Simulation summary

| formula | symmetry | case | method | remark | E_form [eV] |
|---|---|---|---|---|---|
| Pt₇PdGeSi₇ | Pm | neutral V_{Si} (site 4 of 5), 32-atom simulation cell, with respect to the elemental phases | DFT (r2SCAN) | - | 0.74 |
| Ta3Ti2C5 | C2/m | neutral Ta vacancy (site 1 of 2), 30-atom cell, from the pure elements | DFT (PBEsol) | - | 6.24 |
| eta-carbide W₃Mn₃C | - | neutral V_{Mn} (12-fold site), 28-atom simulation cell, with respect to the elemental phases | DFT (PBEsol) | - | 2.53 |
| InAl₂N₃ | Cm | neutral V_{Al} (site 2 of 4), 36-atom simulation cell, with respect to the elemental phases | revTPSS | doubtful: it includes the strain energy of another functional's geometry | 9.06 |
| SrCuSb | P6₃/mmc | neutral V_{Cu}, 24-atom simulation cell, with respect to the elemental phases | DFT (r2SCAN) | doubtful: it includes the strain energy of another functional's geometry | 0.24 |
| TaWMoSi₆ | Fmm2 | neutral V_{Si} (next to 3 Mo, 5 Si, 1 Ta and 1 W), 27-atom simulation cell, with respect to the elemental phases | BLYP | doubtful: it includes the strain energy of another functional's geometry | 1.27 |
| Se₅S | C2 | neutral S_{Se} (site 2 of 3), 36-atom cell, Se-rich growth conditions | PBE+D3(BJ) | - | 0.01 |
| In2AlGaAs3Sb | Pm | neutral Sb-on-Al antisite, 32-atom cell, from the pure elements | PET-MAD-S 1.6+D3(BJ) (machine-learned potential) | - | 2.44 |
| ordered In₀.₅Ga₀.₅AlO₃ | Cm | neutral V_{O} (next to 2 Al and 1 Ga), 30-atom simulation cell, with respect to the elemental phases | MACE-MPA-0 (machine-learned potential) | - | 5.12 |
| CuGaW2O8 | P2 | neutral W vacancy (6-fold site), 24-atom cell, from the pure elements | DFT (PBEsol) | doubtful | 11.76 |
| ordered Sn₀.₂₅Ge₀.₁₂₅Si₀.₆₂₅ | R3m | neutral Si_{Ge}, 32-atom simulation cell, with respect to the elemental phases | DFT (PBEsol) | - | 0.05 |
| Mg₆As₂BiSb | Fmm2 | neutral V_{Mg} (10-fold site), 30-atom simulation cell, with respect to the elemental phases | RPBE | doubtful: it includes the strain energy of another functional's geometry | 0.89 |
| AuCu3-type YIn₃ | Pm3̄m | neutral V_{Y}, 32-atom cell, In-rich growth conditions | PET-OMAD-S (machine-learned potential) | - | 0.40 |
| Ba₂SrWO₆ | R3̄ | neutral W_{Ba}, 30-atom simulation cell, with respect to the elemental phases | BLYP | doubtful: it includes the strain energy of another functional's geometry | 6.25 |
| AgAl | P-6m2 | neutral Al vacancy, under +0.8% of biaxial strain in the (0001) plane, 36-atom cell, Ag-rich | DFT (LDA) | doubtful: it includes the strain energy of another functional's geometry | 0.29 |
| Ga₆PAs₅ | P3m1 | neutral V_{As} (site 2 of 5), 36-atom simulation cell, with respect to the elemental phases | SevenNet-l3i5 (machine-learned potential) | - | 2.48 |
| GaAl₂AsSb₂ | Cm | neutral V_{Al}, 30-atom simulation cell, with respect to the elemental phases | DFT (PBEsol) | doubtful | 2.44 |
| Ti₄CN₃ | P4/mmm | neutral V_{N} (site 2 of 2), 32-atom simulation cell, with respect to the elemental phases | DFT (PBE) | doubtful: it includes the strain energy of another functional's geometry | 2.58 |
| Mg₃CTe | Pm3̄m | neutral V_{C}, 40-atom simulation cell, with respect to the elemental phases | DFT (PBEsol) | - | 1.35 |
| LaNi2B2C | I4/mmm | neutral B vacancy, 30-atom cell, from the pure elements | PET-OMat-S (machine-learned potential) | - | 2.78 |
| AlB2-type TiB₂ | P6/mmm | neutral V_{Ti}, 24-atom cell, B-rich growth conditions | MACE-MPA-0 (machine-learned potential) | - | 1.90 |
| Si₂CGe | P3m1 | neutral V_{Ge} (site 3 of 3), 36-atom simulation cell, with respect to the elemental phases | DFT (PBE) | doubtful | -1.31 |
| In2PAs | R3m | neutral P-on-In antisite (next to 3 As and 1 P), 28-atom cell, from the pure elements | DFT (LDA) | doubtful: it includes the strain energy of another functional's geometry | 2.19 |
| Al₃NP₂ | P3m1 | neutral V_{Al} (next to 3 N and 1 P), 24-atom simulation cell, with respect to the elemental phases | DFT (PBE) | doubtful: it includes the strain energy of another functional's geometry | 4.33 |
| Al2AsSb | R3m | neutral As-on-Al antisite (next to 3 As and 1 Sb), 28-atom cell, from the pure elements | MACE-MPA-0 (machine-learned potential) | - | 1.57 |
| fcc Ir | - | neutral Hᵢ, 27-atom simulation cell, with respect to the elemental phases | MACE-MPA-0 (machine-learned potential) | - | 0.78 |
| ordered Bi₂SbTe₂.₅Se₀.₅ | P3m1 | neutral Te_{Bi} (site 3 of 4), 36-atom simulation cell, with respect to the elemental phases | SevenNet-0+D3(BJ) (machine-learned potential) | - | 0.80 |
| IrO2 | P42/mnm | neutral N interstitial, 24-atom cell, O-rich | RPBE | doubtful: it includes the strain energy of another functional's geometry | 4.13 |
| Bi3SbTe6 | Cm | neutral Te vacancy (site 2 of 6), 30-atom cell, from the pure elements | SevenNet-0+D3(BJ) (machine-learned potential) | - | 1.30 |
| LaYO₃ | P3m1 | neutral V_{O} (site 3 of 9), 45-atom simulation cell, with respect to the elemental phases | SevenNet-0 (machine-learned potential) | - | 5.16 |
| ordered Hf₀.₅Zr₀.₅O₂ | Pc | neutral V_{O} (site 1 of 4), 24-atom simulation cell, with respect to the elemental phases | MACE-MPA-0+D3(BJ) (machine-learned potential) | - | 6.53 |
| ordered CdSi₀.₅Ge₀.₅As₂ | I4̄ | neutral V_{Ge}, 32-atom simulation cell, with respect to the elemental phases | DFT (r2SCAN) | - | 3.29 |